First-principles data

1. tetragonal HfTiMo2W2O18 (I4mm): r²SCAN (remark: doubtful: the cell and its end members may not have kept one structure) alloy formation enthalpy from the P4mm parent compounds TiMoWO9 and HfMoWO9 -13.02 meV atom⁻¹